DFT results

Compound, Symmetry, System, Theory, Remark, Result
hydrogenated amorphous SiCN with 21 atomic percent hydrogen (simulated as Si46N32C26H28), -, "reaction Si-C + HF → Si-F + H-C of one molecule with one Si-C bond, one representative site: d(Si–C) = 1.88 Å, attacked Si neighbors 4 C, leaving C neighbors 1 H + 3 Si, ∠Si–C–X = 92°, 113°, 137° from this bond", rev-vdW-DF2 on r2SCAN+rVV10 geometries, not checked against measurements; the glass is a bond-switching model; this glass's gap and easiest reactions may be those of defects, ΔE(free molecule + empty glass → pre-reaction complex) -0.01 eV
free-standing (001) slab of polar orthorhombic (Pca21) Hf0.5Zr0.5O2 with 6 cation layers, -, "polar axis c, Hf and Zr in alternate planes, in-plane lattice relaxed, with areas as cut, with 1 × (OH⁻ added on the positive face and H⁺ added on the negative face) per 26 Å² cell", one-shot HSE06 on r2SCAN+rVV10 orbitals and geometries, not checked against measurements; sensitive to the arrangement of H; the k-mesh can miss a band edge, ionization potential (IP) on the positive-polarization side 7.27 eV; ionization energy (IE) at the face with negative polarization charge 7.08 eV; electron affinity (positive polarization face) 2.13 eV; electron affinity of the negative polar surface 1.94 eV; calculated bandgap energy (counting any surface states) 5.14 eV
[Cu(C2H3O2)2(H2O)3] species in an aqueous medium, -, "square pyramidal, doublet, ligand bound by 2 carboxyl O; ligand, in any protonation state: acetate", ωB97M-V/SMD//B3LYP-D4 with 12 explicit outer waters, -, total outer-water charge (IAO) 0.01 e
oxidative reaction of CH3C(O)OOH with the Ge–Ge linkage of GeH2(GeH3)–GeH3 (a molecular model of germanium) in aqueous medium, -, "3 additional explicit water molecules, 1 M etchant, single-step oxidation", LC-ωPBE-D3(BJ)/SMD//B3LYP-D4, "this method missed its lab check; the change with temperature is unreliable; B3LYP-D4 and ωB97M-V disagree, so the saddle may be misplaced; ωB97M-V's barriers for Ge and SiGe are far above those from measured etch rates", decadic logarithm of the Eyring–Polanyi rate per bond in s⁻¹ at 80 °C with etchant at 1 mol dm⁻³ -15.7
bare Rh(111), -, "intact adsorbed CF2, coverage 1.01 per nm²", r2SCAN on r2SCAN+rVV10 geometries, -, electron work function (EWF) with adsorbate 5.39 eV
the reaction SiCl* → Cl* + Si* on Mo/Si-terminated tetragonal MoSi2(110), -, -, harmonic transition-state theory on rev-vdW-DF2, this method missed its lab check on barriers; an earlier saddle may be higher, log10 k_fwd (s⁻¹) at 200 °C 11.9; log10 k_fwd (s⁻¹) at 300 °C 12.0; log10 k_fwd (s⁻¹) at 400 °C 12.0; log10 of the backward rate constant in site⁻¹ s⁻¹ at 300 °C and unit coverages 8.5
a-InGaZnO4 (cooling rate 270 K/ps), -, "O atom (neighbours Ga at 1.87 Å (which has 4 O), Ga at 1.88 Å (4 O), In at 2.20 Å (6 O)), quenched, defect-free, sample ID 2, 1 eV broadening applied, energy calibrant: measured ZnO peak", r2SCAN with half a core hole, not checked against measurements; a learned potential made the glass, O K-edge σ_abs at peak 1 of 2 1.26 Mb; σ_abs at O K-edge peak 2 of 2 0.37 Mb
amorphous In-Ga-Zn oxide (In:Ga:Zn = 5:1:6), -, "O atom (bonded to 4 Zn; 2.54 Å from the defect) at an O vacancy (charge +2; the missing O was bonded to 2 In and 2 Zn; nearest metals Zn at 2.3 Å, In at 2.4 Å, Zn at 2.5 Å, In at 2.6 Å and Zn at 3.0 Å)", r2SCAN, "not checked against measurements; a learned potential made the glass; without the cell's charged background, about 0.2 eV higher per unit of positive charge; with the core hole its sign may differ", initial-state oxygen 1s core-electron binding energy minus its mean value in the film without defects 0.47 eV; initial-state O 1s core-level binding energy shift relative to the same atom in the defect-free structure 0.48 eV
Al2O3, -, "recoiling Al atom, corundum structure, bonded to 6 O, 190-atom cell at 0 K, kicked about 3° off [10-10], 37° from pointing at a bonded neighbour, on a line that passes 0.6 Å from the Al atom 2.7 Å ahead, one trajectory after a recoil of 88.7 eV", PBEsol on r2SCAN geometries, not checked against measurements, "highest potential energy of any trajectory frame, referenced to the ideal crystal 55.49 eV"
aqueous cleavage of the Si-H bond of Si(OSiH3)3-H (a cluster model of silicon's native oxide) by HF with acetic acid, -, "3 additional explicit water molecules, 1 M preassociated etchant, associative pathway", ωB97M-V/SMD//B3LYP-D4, this method missed its lab check, activation free energy at 25 °C (largest rise from the reactants or any earlier minimum) 80.9 kJ mol⁻¹; log10 of the Eyring rate constant per bond (s⁻¹) at 25 °C and 1 M preassociated etchant -1.4
CdTe, F-43m, "(111) ESF, periodic images 49 Å apart", HSE06 on r2SCAN geometries, -, calculated bandgap of the fault-free crystal 1.512 eV
"I atom transfer from adsorbed AlFI3 to the Al-terminated Al3Ti(110) surface, leaving AlFI2*", -, -, RPBE//rev-vdW-DF2, -, reaction barrier measured from the adsorbed reactant 0.59 eV
cleavage of the Si–Cl bond in the Si(SiH3)3–Cl cluster model of halogen-etched silicon by HF2⁻ in aqueous solution, -, "1 M etchant, +3 explicit H2O, direct reaction, no adduct formed", ωB97M-V/C-PCM//B3LYP-D4, "this method missed its lab check; rough, as its top isn't a saddle", Gibbs free energy of activation ΔG‡ at 25 °C for the greatest climb from the reactants or any previously reached minimum (whether or not on the path) 78.5 kJ mol⁻¹; decadic logarithm of the Eyring–Polanyi rate per bond in s⁻¹ at 25 °C with etchant at 1 mol dm⁻³ -1.0
pristine iridium (111) substrate, -, "N atom (bonded to 3 H, and to Ir of the surface) of intact adsorbed NH3, adsorbed at a surface density of 0.98 × 10¹⁴ per cm²", r2SCAN on r2SCAN+rVV10 geometries, -, "Bader charge on N in the ground state -1.19 e; Bader charge on N in the core-hole state, including the charge of the hole -1.31 e; Bader electrons gained by the adsorbate upon core-hole creation (overestimates the charge transfer) 0.47"
amorphous Ga2O3, -, "Ga atom (bonded to 5 O; to 6 O without the defect; 2.24 Å from the defect) at an O vacancy holding two H (charge 0; as two H on metals; the missing O was bonded to 4 Ga; nearest metals Ga at 1.8 Å, Ga at 2.1 Å, Ga at 2.2 Å, Ga at 2.3 Å and Ga at 3.2 Å)", r2SCAN, such values missed their lab check; a learned potential made the glass, ⁷¹Ga quadrupolar coupling constant C_Q -19.6 MHz; EFG asymmetry parameter η 0.20
bare m-ZrO2(-111) surface, -, "ordered monolayer of the alcohol C18H38O (R-OH → RO* + H*, R = octadecyl, H* on a surface anion), 4.51 molecules/nm², 2 per cell", r2SCAN+rVV10 on rev-vdW-DF2 geometries, "this kind of calculation missed its lab check; such changes were mostly too negative; protons moved, so the layer isn't quite the equation's product", coating-induced work function change Δφ from the vacuum level shift under flat-band conditions -1.22 eV